First-principles data

At the r2SCAN+U level, WVBa2O6 in Fm-3m shows a shear modulus of 90 GPa and a Young's modulus of elasticity of 223 GPa. At the isotropic Eliashberg theory in r2SCAN level, Tb5PbTe5 in C2/m shows a superconducting critical temperature T_c from the isotropic Eliashberg equations of 0.0 K. According to r2SCAN, the (11-23) surface of CuFe4AlS8 in R3m has a surface formation energy of 0.56 J/m^2. According to r2SCAN, of the electrons alone, at long wavelengths, Ruddlesden–Popper Ti3Ag2La2O10 has a birefringence of 0.010 and an index of refraction (n) of 2.362.